First-principles data

compound & case & functional & result \\
\hline
H-Si(100) surface (2×1, 1 H on each dimer atom) & etch step (*Si)2(*SiH)SiCl + HF(g) → (*Si)2SiClF + *SiH2 (HF breaking the Si-Si dimer bond), 1.18 nm² cell & r²SCAN+rVV10 & newly formed Si–F bond distance in the product state 1.61 Å; newly formed Si–H bond distance in the product state 1.48 Å \\
hydroxylated α-cristobalite SiO2(101) with 4.9 single silanols per nm² & etch step (*O)3SiF + CH2F2(g) → (*O)2SiF2 + *OCH2F (CH2F2 breaking the Si-O back bond), 1.63 nm² cell & r²SCAN+rVV10 & d(Si–F) of the new bond in the product 1.57 Å; d(O–C) of the new bond in the product 1.40 Å \\